{"compound": "N diffusion along the coincidence interface of Ir(111) with N-terminated WC-type TaN(0001)", "system": "matched at 16:13 surface cells, rotated by 13.9°, TaN strained by 2.7% and 2.7%", "method": "RPBE", "remark": "the same calculation in r2SCAN missed its lab check; an idealized interface; some host atoms leave their sites in the lowest form", "E_m of interstitial N along [-101] [eV]": 1.02, "E_m of interstitial N along [1-21] [eV]": 1.02}